DFT results

With transition-state theory on r²SCAN+rVV10 (no better than guessing on published processes), we obtain for the initial uptake of MoCl5 after the inhibitor 3-hexyne (100 Pa; a layer with a one-molecule gap in each cell wherever it stays) on bare Pt(111) vs. a-SiO2 (4.1 OH/nm²) (precursor supplied at 10 Pa) (remark: this method missed its lab check on sticking probabilities; first steps on ideal surfaces, not a film's selectivity; one patch of a glass that a learned potential made; the limits are for a further step that takes 1 s or no time; the slab has a lower form; this approach missed its lab check on selectivity; uptake on Pt(111) is rough; uptake on SiO2 may be too low) a lower limit of log10 of the uptake rate on Pt(111) over that on SiO2 (400 °C) of -2.9, a lower limit of log10 of the uptake rate on Pt(111) over that on SiO2 (550 °C) of -4.8, a upper limit of log10 of the uptake rate on Pt(111) over that on SiO2 (400 °C) of 1.8 and a upper limit of log10 of the uptake rate on Pt(111) over that on SiO2 (550 °C) of 2.2.